Computed values

γ-Fe2SiO4 (Fd-3m) / r2SCAN+U / crystallographic density Dx 4.82 g/cc / decomposition energy (negative if stable) 16 meV per atom; vs experimental value: density 4.85 g/cm³ (spinel)
Cs₅Pb₃F₁₅ (R3m) / r2SCAN+rVV10 / net magnetic moment μ 0.0 μB/atom
PbCdTeO₆ (P4₂nm) / r2SCAN+rVV10 / shear modulus μ 45 GPa / elastic modulus 123 GPa
MnCr2Se4 (C2/m) / r2SCAN+rVV10 / crystallographic density Dx 5.67 g/cc / decomposition energy (negative if stable) 16 meV per atom / E_coh 3.98 eV atom⁻¹